compound  space group  system  theory  mean isomer shift δ with respect to metallic ruthenium [mm/s]
Ru₄Al₃Ge  Pmmm  Mössbauer hyperfine parameters of 99Ru  r²SCAN  -0.46
La₆Ru₃Bi  P2₁/m  Mössbauer hyperfine parameters of 99Ru  r²SCAN  0.33
V₂Ru₅Rh  I4/mmm  Mössbauer hyperfine parameters of 99Ru  r²SCAN  0.09
Zr₆VRu₅  Immm  Mössbauer hyperfine parameters of 99Ru  r²SCAN  -0.03
V₅WRu₄  P4/mmm  Mössbauer hyperfine parameters of 99Ru  r²SCAN  0.07
Ta₃Ru₂Pt  Cmmm  Mössbauer hyperfine parameters of 99Ru  r²SCAN  0.02
MgZr₄Ru₅  P4/mmm  Mössbauer hyperfine parameters of 99Ru  r²SCAN  -0.13
Dy₃Ru₄Si₁₂  Cmce  Mössbauer hyperfine parameters of 99Ru  r²SCAN  -0.28